- monoclinic C4IrLa3 (#12): r2SCAN+rVV10 magnetic moment 0.00 μB/atom
- NiAs-type MnSb (#194): r²SCAN magnetic moment 1.86 μB/atom [experiment: saturation moment per atom 1.75 μB]
- La2IrSi3 (C2221): r2SCAN+rVV10 magnetic moment 0.00 μB/atom
- cubic H6RhSr2 (#225): r²SCAN magnetic moment 0.00 μB/atom
- orthorhombic In2Ta9TlW6 (#59): r²SCAN magnetic moment 0.00 μB/atom
- trigonal C2In2Nb3 (#164): r²SCAN magnetic moment 0.00 μB/atom
- rhombohedral Ag2GeO6Te (#146): r2SCAN+rVV10 magnetic moment 0.00 μB/atom
- orthorhombic N4OSiThY2 (#42): r²SCAN magnetic moment 0.00 μB/atom
- orthorhombic Ni7Sn6Zr6 (#21): r²SCAN (remark: the magnetic order is undecided) magnetic moment 0.01 μB/atom
- rhombohedral CaLa2O6Sn (#148): r²SCAN magnetic moment 0.00 μB/atom
- monoclinic F4SnZn (#15): GGA-PBEsol magnetic moment 0.00 μB/atom
- tetragonal Al2Li2N2O2Sr (#84): r2SCAN+rVV10 magnetic moment 0.00 μB/atom